Calculated properties

According to r2SCAN+rVV10, monoclinic KHfPS5 (C2/m, No. 12) has a size of the Hf NMR quadrupolar coupling CQ of 646 MHz, a highest nuclear quadrupole resonance frequency of hafnium of 126 MHz, a principal EFG component Vzz at the P site of -2.84 ×10²¹ V/m² and an EFG asymmetry parameter η at the P site of 0.90.
According to r2SCAN+rVV10, Nb2PtSe6 (C2/m) has a single-crystal elastic constant C11 of 43.5 GPa, a single-crystal elastic constant C12 of 12.9 GPa, a single-crystal elastic constant C13 of 19.5 GPa, a single-crystal elastic constant C22 of 138 GPa, a single-crystal elastic constant C23 of 28.1 GPa and a single-crystal elastic constant C33 of 147 GPa.
According to r²SCAN, Cr2MnFe (Pmmm) has an average Bader volume of Cr of 11.9 Å^3, an average Bader volume of Mn of 12.1 Å^3 and an average Bader volume of Fe of 13.5 Å^3.
At the r²SCAN level, tetragonal CaZr2Pd9 (P4/mmm, No. 123) shows a NN Zr–Pd separation of 2.76 angstrom, a shortest Pd–Pd bond length of 2.81 angstrom and a NN Ca–Pd separation of 2.85 angstrom.
According to r²SCAN, tetragonal La2Cu4SnGe3 (P-4m2, No. 115) has an unscreened plasma frequency of 4.38 eV, an rms Fermi velocity ⟨v_F²⟩^(1/2) of 6.20 ×10⁵ m/s, a ρ0 × λ of 16.9 ×10⁻¹⁶ Ω m², a min. plasma freq. of 3.48 eV, a maximum plasma energy ħω_p of 4.76 eV and a product of bulk resistivity and mean free path (ρ0λ) along the optimal axis of 14.3 ×10⁻¹⁶ Ω m².
According to r²SCAN, orthorhombic Ba2NbO3N (Cmcm, No. 63) has a hydrostatic pressure coefficient of the energy gap of -6.1 meV/GPa, a theoretical slope of Eg versus the natural logarithm of volume of 0.69 eV, a theoretical dE_g^dir/d ln V of 0.69 eV and a bulk modulus B of 113 GPa.
According to r²SCAN, tetragonal SmScGe (I4/mmm, No. 139) has an average Bader volume of Sm of 22.4 Å^3, an average Bader volume of Sc of 15.2 Å^3 and an average Bader volume of Ge of 34.1 Å^3.
At the r2SCAN shifted to the HSE06 gap level, monoclinic RhSnS (P2_1/c, No. 14) shows a n∞ of 4.53, an ε_inf of 20.5, a real part of the complex refractive index at 589 nm of 4.48, a long-wavelength Δn of 0.283, a birefringence at 589 nm of 1.264 and a photon energy at which the direct absorption coefficient reaches 1 μm⁻¹ of 0.93 eV.